| compound | space group | system | functional | remark | result |
|---|---|---|---|---|---|
| NaTaO$_3$ perovskite | - | (001) film at +3% biaxial strain, space group Cc, pseudocubic axes a ≤ b | r2SCAN+rVV10 | not checked against measurements | lattice parameter a 3.983 Å; b-axis length 3.983 Å; c 3.829 Å; V per formula unit 60.76 Å^3; mean interoctahedral B–X–B bond angle 159.7 °; maximum deviation of the cell angles from 90° 0.1 ° |
| reaction Ni(CH2CHCH2)(Cp)* → Ni(cyclo[CCHCHCHCH])(CH2CHCH2)* + H* on Al/Ni-terminated NiAl(110) precovered with 12.8 Al per nm² | - | cell cross-section 0.94 nm^2 | RPBE//rev-vdW-DF2 | it binds differently on the clean surface | E$_{TS}$(covered) − E$_{TS}$(clean), both relative to the gas phase -0.39 eV |
| bare molybdenum(110) | - | reaction Si(nPr)Cl3 → SiC3H7* + Cl* + Cl* + Cl* (in which further bonds part too; Si(nPr)Cl3 = trichloro(propyl)silane), simulation cell cross-section 1.12 nm² | r2SCAN+rVV10 | not checked against measurements; other bonds change too | ΔE$_{rxn}$ (separated reactants → adsorbed products, surface annealed) -5.92 eV |
| AlMe3 adsorbed on amorphous Si2N2O with 1.7 NH2, 3.4 OH and 3.4 NH per nm² | - | intact molecule, surface coverage 0.85 nm^-2 | ωB97M-V//r2SCAN+rVV10 | not checked against measurements; one small patch, and a learned potential made the glass; the surface is metastable, as it has a lower form | E$_{ad}$ with ½ E(Al2Me6) as the gas-phase reference -0.89 eV |
| CuAl | C2/m | (310) surface, outer planes as cut: Al/Cu/Cu/Al2 at depths of 0.0/0.2/0.5/0.9 Å, axes: 12.1 × 4.1 × 6.9 Å | optB88-vdW//rev-vdW-DF2 | not checked against measurements | WF 4.43 eV |
| GaN (wurtzite), Zn content 16.7% and Zr content 16.7% of cation sites | - | fully relaxed Ga$_{32}$Zn$_8$Zr$_8$N$_{48}$ supercell, one special quasi-random structure | r2SCAN+rVV10 | not checked against measurements | piezoelectric coupling coefficient k$_t$^2 8.2 % |
| amorphous AlF3 | - | reaction Al* + 3 F* + 2 HCOOH(g) → Al vacancy + AlF(HCOO)2(g) + 2 HF(g) at a top Al atom (originally bonded to 5 F), 1.39 nm² cell | RPBE//r2SCAN+rVV10 | r2SCAN+rVV10 missed its lab check on which materials etch; one site of one small amorphous model | overall reaction energy, normalised to the number of atoms removed 2.54 eV |
| B2 RhBe | - | - | RPBE | not checked against measurements | S$_F$, summed over both spins 55.5 Å⁻²; average Fermi velocity 7.86 ×10⁵ m/s; N(E$_F$) 0.729 states/(eV atom) |
| freestanding MgO thin film with (100) surfaces and 8 cation layers derived from the Fm-3m rocksalt structure | - | 2×2 surface unit cell, area 35 Å², NH$_3$ adsorbed on both sides, 1 on each | PBEsol on r2SCAN+rVV10 geometries | not checked against measurements; sensitive to the arrangement of H | abs(E$_{vac}$(top face) − E$_{vac}$(bottom face)) 0.00 eV |
| amorphous indium gallium zinc oxide with an atomic ratio of In:Ga:Zn = 1:3:2 | - | O atom (neighbours Ga at 1.84 Å (which has 4 O), Ga at 1.88 Å (3 O), Zn at 2.00 Å (4 O); 2.92 Å from the defect) at an O vacancy (charge +1; the missing O was bonded to 2 Ga and 2 Zn; nearest metals Zn at 1.6 Å, Ga at 1.8 Å, Ga at 2.3 Å, Zn at 2.4 Å and Ga at 3.4 Å) | HSE06 on r2SCAN geometries | not checked against measurements; a learned potential made the glass; this form is never the stable one in HSE06 | A$_{iso}$(¹⁷O) -57.5 MHz; smallest-magnitude ¹⁷O A-tensor principal component -46.7 MHz; intermediate-magnitude ¹⁷O A-tensor principal component -47.2 MHz; largest-magnitude principal value of the ¹⁷O hyperfine tensor -78.7 MHz |
| TiN(001)/a-ZrO$_2$/TiN(001) MIM structure | - | model's 12 N atoms bonded to five Ti in the electrode in a stack | PBEsol on r2SCAN geometries | atoms' shifts narrowly missed their lab check; one small model of the interface; the stack has a lower, rebuilt form | average initial-state N 1s chemical shift from the mean binding energy in the electrode interior -0.38 eV; min. initial-state N 1s BE shift vs. the mean BE inside the electrode -0.49 eV; upper end of the range of initial-state N 1s XPS shifts relative to the mean line within the electrode -0.27 eV |
| diamond-cubic Ge | Fd$\bar{3}$m | Cl$_{i}$ migration, path: the lowest for long-range travel, charge +1 | r2SCAN meta-GGA | a rival form or path lies close; this method missed its lab check | lowest eigenvalue of the saddle-point elastic dipole tensor relative to the orientation-averaged ground state (positive for lattice expansion) -2.4 eV; intermediate principal component of the activation elastic dipole, saddle point minus orientation-averaged ground state (positive if it expands the crystal) -1.9 eV; highest principal value of the activation elastic dipole tensor (saddle point minus orientation-averaged ground state, positive for expansion) 9.1 eV |
| transition state of the gas-phase reaction Hf(CH3)2Cp2 + B(OH)(OSiH3)2 → Hf(OB(OSiH3)2)(CH3)2Cp + CpH | - | singlet path; second reactant: a molecular model of boron's hydroxyl; surface modeled: silica | ωB97X-D3(BJ) | - | magnitude of the imaginary vibrational frequency 1254 cm-1; Hirshfeld partial charge summed over the first reactant's atoms 0.07 e |
| BaGa$_2$H$_2$ | P$\bar{3}$m1 | crystal structure from r2SCAN | r2SCAN + SOC + Boltzmann transport with a constant mean free path | not checked against measurements; its Fermi surface is small, so slight doping could change this greatly | transverse orbital magnetoresistance ratio averaged over three axes for field times mean free path of 100 T nm 3.3 %; transverse orbital magnetoresistance ratio averaged over three axes for field times mean free path of 1000 T nm 170 %; relative resistivity change from orbital motion in a longitudinal magnetic field, averaged over three axes at Bℓ = 100 T nm 0.78 %; relative resistivity change from orbital motion in a longitudinal magnetic field, averaged over three axes at Bℓ = 1000 T nm 21 % |
| bare ruthenium(0001) | - | reaction [C2H5O]* + HfCp(NMe2)3 → NMe2* + [C2H5O]Hf(C5H5)(NMe2)2 (HfCp(NMe2)3 = (cyclopentadienyl)tris(dimethylamido)hafnium) at a full inhibitor layer of ethanol (bound by EtOH → C2H5O* + ½ H2; 5.7 per nm²), less one molecule per cell,, 1.57 nm² surface unit cell, gas-phase pressure of 10 Pa | transition-state theory on r2SCAN+rVV10 | not checked against measurements; from a constrained structure, not a true saddle; the products lie above the transition state; the separated products may be too high; with estimated vibrations | log10 of the net rate per site in s⁻¹ at 150 °C, ignoring competing reactions -6.8; log10 of the net rate per site in s⁻¹ at 250 °C, ignoring competing reactions -6.9; log10 of the net rate per site in s⁻¹ at 350 °C, ignoring competing reactions -6.9 |
| Al3Ni | Pnma | interstitial Al | RPBE + transition-state theory with r2SCAN vibrations | the same calculation in r2SCAN missed its lab check on diffusion in compounds; its lowest form is Al on Ni's site plus Ni interstitial | log10 D$_d$ ∥ b (defect diffusivity in cm²/s, T = 300 °C) -5.7 |
| monoclinic HfO2 | P21/c | W on Hf's site, net spin 0 μB at charge +2 and 1 μB at charge +1 | HISS | this method missed its lab check | (+2/+1) charge transition level above the VBM 3.12 eV; (+2/+1) charge transition level below the CBM 3.45 eV |
| SiMe4 adsorbed on β-Si3N4(0001) with 6.0 NH2 and 6.0 NH per nm² | - | intact molecule, surface coverage 0.67 nm^-2 | r2SCAN+rVV10 | - | surface preparation energy (distortion to the adsorption geometry) 0.00 eV; energy cost of distorting the adsorbate from its free geometry to its adsorbed geometry 0.00 eV; interaction energy (E$_{int}$) of the distorted fragments, adsorbate and surface -0.42 eV; E$_c$^nl contribution to E$_{ads}$ -0.28 eV |
| the aqueous cleavage of the Al-O bond of Al(OH)2(H2O)-OSi(OH)3 (a cluster model of a silicate of Al) by HF | - | 3 further explicit waters, etchant at 1 mol/L, a path on which the metal first binds the new group | PBE0-D3(BJ)/SMD//B3LYP-D4 | this method missed its lab check; includes the metal's uptake of water; the metal may hold too few waters; forms with a further bridge, which can be much lower, were left out | relative free energy of the product complex (PC) at 25 °C, with the sum of the isolated reactants set to zero -33.8 kJ mol⁻¹ |
| intermediate minimum on the potential energy surface for the gas-phase ligand exchange TiI4 + AlH(CH3)2 → TiHI3 + Al(CH3)2I | - | total spin 0, having both the existing and the new bonds | ωB97X-D3(BJ) | - | r(Al–I) for the bond made in the reaction 2.63 Å; Al–I Mayer BO (bond made in the reaction) 0.54 |
| MFM capacitor at V = 0 (film: Pca21 Hf$_{0.5}$Zr$_{0.5}$O$_2$ (001), both electrodes: Ag (111)) | - | 8 cation planes thick, ordered alloy, fcc Ag strained to fit the film, abrupt single-domain model, polarization counted from cubic fluorite, at the interface that the polarization points away from | r2SCAN+rVV10 | not checked against measurements | interlayer spacing between the last cation layer of the film and the first electrode layer 3.24 Å; intralayer buckling of the electrode's 1st layer 0.20 Å; total Bader charge in the interface-side half of the electrode slab 2.35 e/nm²; average Bader charge per O atom in the film's outermost O layer -1.22 e; maximum vertical offset Δz of the film's O from its outermost cations (positive toward the electrode) 1.78 Å |
| orthorhombic antipolar HfO$_2$ (space group No. 61, Pbca) containing calcium on 6.25% and molybdenum on 6.25% of its cation sites | - | fully relaxed Hf$_{28}$Ca$_2$Mo$_2$O$_{64}$ supercell, one special quasi-random structure | r2SCAN+rVV10 | - | ECN of O 3.3; average bond distance of O to its bonded neighbors 2.116 Å |
| otherwise H-covered 4H-SiC(11-20) | - | gain peak (mostly the Si-H stretch of SiH bonded to three C; the lower in wavenumber of 2 such) in the infrared difference spectrum (after less before, reacting groups only, field normal to the surface, 20 cm-1 line width) of the step SiH4(g) → SiH3* + H* (at two bonded surface atoms (bare Si and bare C)), 1.1 nm² cell | r2SCAN+rVV10 | the product may have lower forms | ω$_{harm}$ 2160 cm-1 |
| amorphous indium gallium zinc oxide with an atomic ratio of In:Ga:Zn = 4:1:1 | - | O atom (bonded to 3 In and 1 Ga; 3.04 Å from the defect) at interstitial H (charge -1; as a hydroxyl; nearest metals Zn at 2.5 Å, In at 2.8 Å, In at 2.8 Å, Ga at 3.0 Å and Ga at 3.1 Å) | r2SCAN meta-GGA | not checked against measurements; a learned potential made the glass; it may ionize in a larger cell; metals trap two of the electrons, and in HSE06 such forms are almost never as stable as charge +1; without the cell's charged background, about 0.2 eV higher per unit of positive charge; with the core hole its sign may differ | initial-state O 1s core-level binding energy shift relative to the O average in the defect-free film 0.24 eV; defect-induced initial-state shift in the O 1s binding energy of the same atom 0.03 eV |